VTiSi (space group P4/nmm); PBEsol (remark: doubtful: the cell is unstable against strain in DFT); elastic modulus C11 187.7 GPa; elastic modulus C12 216.2 GPa; elastic modulus C13 91.25 GPa; elastic modulus C33 369.4 GPa; elastic modulus C44 99.92 GPa
Tl2NiF6 (space group P-3m1); PBEsol (remark: without LO-TO splitting); highest phonon wavenumber at q = 0 (without LO–TO splitting) 589 1/cm
A15 SnTa3, +3% uniaxial strain parallel to [111]; r²SCAN; cell length a 5.311 angstrom; mass per unit volume 14.69 g/cm^3; mean nearest-neighbor separation 2.735 angstrom; minimum distance from Sn to its nearest neighbors 2.968 angstrom; distance from tin to the furthest atom in its first coordination sphere 2.970 angstrom; mean strain normal to the load axis -1.192 % [measured: unstrained SnTa3 (A15, Pm-3n): a = 5.277 Å]
Hf2Ti2MoIr3 (space group I-4m2), +1% biaxial strain in the (001) plane; vdW-DF-cx (remark: doubtful: the average over energy may be far from the value at the Fermi level itself, and can even change the other way); N(E) within ~0.2 eV of E_F 0.482 states/eV per atom
Y2CF2 (space group P-3m1); PBEsol; heat of formation -2.47 eV per atom
Cu2CdSiSe2Te2 (space group Fmm2), -1.5% biaxial strain in the (100) plane; HSE06; calculated E_g^dir 1.212 eV; strain energy 3.832 meV per atom; mean in-plane normal stress in the tension-positive convention -1.583 GPa
Sn2Pb3MgSe6 (space group P3m1), -2% uniaxial strain parallel to [11-20]; HSE06 (remark: doubtful: the gap is so narrow that the bands may be crossed or inverted); calculated E_g^dir 0.370 eV
W2Si3Ge (space group Amm2), +1.2% uniaxial strain parallel to [100]; r²SCAN; calculated band gap 0.00 eV